Calculated properties

Formula  Space group  Method  Remark  Result
C7H6N2O3  No. 14  r2SCAN + SOC  -  r2SCAN gap with the coupling 2.08 eV
CsAuSe2  Cmcm  r2SCAN+rVV10  -  electrons per atom (filled shells, Cs 5p) 6.0; band centre from the valence band top (filled shells, Cs 5p) -8.13 eV; electrons per atom (filled shells, Au 5d) 9.2; band centre from the valence band top (filled shells, Au 5d) -4.29 eV; electrons per atom (filled shells, Se 4p) 4.7; band centre from the valence band top (filled shells, Se 4p) -1.94 eV
Nb2ZrBaO8  No. 164  DFT (r2SCAN)  -  gap slope with pressure 4.8 meV/GPa; calculated gap slope with log volume -0.31 eV; calculated least direct gap slope with log volume -0.98 eV; hydrostatic bulk modulus 63.9 GPa
Cu5IrMg6  No. 65  DFT (r2SCAN)  -  states at Fermi level with spin-orbit coupling 0.35 per eV per atom; cohesive energy with spin-orbit coupling 3.13 eV/atom
GaCdAsS  No. 160  DFT (r2SCAN)  -  shear modulus 30.9 GPa; Young's modulus 80.1 GPa; Poisson ratio 0.30; density 5.02 g/cm³; hydrostatic bulk modulus 65.7 GPa; universal anisotropy index 0.73
BiRuY4  No. 15  DFT (r2SCAN)  -  states at the Fermi level per eV per atom of its element (Y 4d) 0.84; states at the Fermi level per eV per atom of its element (Ru 4d) 0.16; states at the Fermi level per eV per atom of its element (Bi 6s) 0.017; states at the Fermi level per eV per atom of its element (Bi 6p) 0.20
Au4PtIr3La8  No. 166  DFT (r2SCAN)  -  interband ε2 (3 eV) 12; interband ε2 (5 eV) 7.4
BiBa2Sb2  No. 71  r2SCAN+rVV10  -  resistivity times mean free path along worst axis 249 ×10⁻¹⁶ Ω m²
Zr2VTe4  C2/m  r2SCAN+rVV10  -  resistivity times mean free path along worst axis 82.1 ×10⁻¹⁶ Ω m²
AuPtFe2  No. 47  DFT (r2SCAN)  -  absorption of a small sphere in water (400 to 700 nm) 16 μm²/μm³; absorption of a small sphere in water (700 to 1350 nm) 5.1 μm²/μm³
CsRb2EuF6  C2/m  DFT (r2SCAN)  -  volume 23 Å³/atom
Ga3Rh2RuMg3  No. 189  DFT (r2SCAN)  -  states at the Fermi level per eV per atom of its element (Ru 4d) 0.61; states at the Fermi level per eV per atom of its element (Rh 4d) 0.38; states at the Fermi level per eV per atom of its element (Ga 4s) 0.070; states at the Fermi level per eV per atom of its element (Ga 4p) 0.40
Gd2Tl  P63/mmc  DFT (r2SCAN)  -  mean Bader charge (Gd) 1.00 e; mean Bader charge (Tl) -2.01 e
B2 MgTb  -  DFT (r2SCAN)  -  unscreened plasma energy of free electrons 3.79 eV; lowest plasmon 4.71 eV; width of clear window above plasmon 0.00 eV; plasmonic quality −ε1/ε2 at 633 nm 0.09; sunlight absorbed by an opaque piece 43 %; daylight through a 10 nm film 26 %
Ga6Cu5  No. 71  DFT (r2SCAN)  -  width of hyperbolic range 0.00 eV; mean interband ε2 from 800 to 2500 nm 58
Al5RuZr  No. 123  DFT (r2SCAN)  -  plasma frequency 5.18 eV; rms Fermi velocity 7.05 ×10⁵ m/s; resistivity times mean free path 13.7 ×10⁻¹⁶ Ω m²; lowest plasma frequency 4.99 eV; highest plasma frequency 5.26 eV; resistivity times mean free path along best axis 12.8 ×10⁻¹⁶ Ω m²
SrCaCoF6  P-31c  r2SCAN+U  -  site moments (Co) 2.65 μB
C10H12O4  P-1  r2SCAN+rVV10  -  distance to the next valence band 0.26 eV
InAgLa2  No. 123  DFT (r2SCAN)  -  colour CIELAB (L*) 80; colour CIELAB (a*) 2; colour CIELAB (b*) 1; colour CIELAB (C*) 3
ordered BaSn1.5Ge0.5  No. 25  DFT (r2SCAN)  -  field gradient Vzz (Ge) -7.14 ×10²¹ V/m²; field gradient's asymmetry (Ge) 0.81; quadrupole coupling size (Ge) 33.8 MHz; highest NQR line (Ge) 5.33 MHz
Al5Ni2La  No. 71  DFT (r2SCAN)  -  states at the Fermi level 0.31 per eV per atom
GdNdLi2F8  No. 82  r2SCAN shifted to the HSE06 gap  -  refractive index at long wavelengths 1.47; electronic permittivity 2.16; refractive index at 589 nm 1.47; birefringence at long wavelengths 0.015; birefringence at 589 nm 0.016; Abbe number 120
Au5SrSi2  No. 71  DFT (r2SCAN)  -  volume 20 Å³/atom
PaFeCsO5  No. 15  r2SCAN+U  -  net magnetic moment 0.0 μB/atom
PdFe3  No. 123  DFT (r2SCAN)  elastically unstable  density 8.88 g/cm³
NiCaCs2Cl6  No. 166  r2SCAN+U+rVV10  -  formation energy -2.1 eV/atom
SnInMgLa  No. 47  DFT (r2SCAN)  -  quadrupole coupling size (Mg) 2.55 MHz; highest NQR line (Mg) 0.718 MHz; field gradient Vzz (In) -14.2 ×10²¹ V/m²; field gradient's asymmetry (In) 0.63; quadrupole coupling size (In) 264 MHz; highest NQR line (In) 42.6 MHz
Sr3Ba3Sb4As2  No. 189  r2SCAN+rVV10  -  bulk modulus 36 GPa
ZrCuNaSe2S  No. 12  r2SCAN shifted to the HSE06 gap  -  refractive index at 589 nm (perpendicular to the bc plane) 2.84; refractive index at 589 nm (along b) 3.55; refractive index at 589 nm (along c) 3.94
ZnZrMgSc  No. 216  DFT (r2SCAN)  -  colour CIELAB (L*) 76; colour CIELAB (a*) 3; colour CIELAB (b*) -4; colour CIELAB (C*) 6
PdIrZrMg  No. 216  DFT (r2SCAN)  -  interband ε2 (3 eV) 15; interband ε2 (5 eV) 12
Hf2GeSb  P63/mmc  DFT (r2SCAN)  -  bulk modulus 115 GPa